First-principles data

Crystal	Symmetry	System	Theory	Result
Cd5S2Se4Zn(10-10)	P31m, No. 157	12.6 Å film	DFT (r2SCAN)	average nearest-neighbor distance ⟨d_NN⟩ 2.487 Å; separation of the film's two opposite outermost atomic planes 10.80 Å; minimum interatomic distance 2.427 Å
Pb2SSeSnTe	Cmcm, No. 63	-	DFT (r2SCAN)	hole effective mass (harmonic mean over directions) 0.127 m₀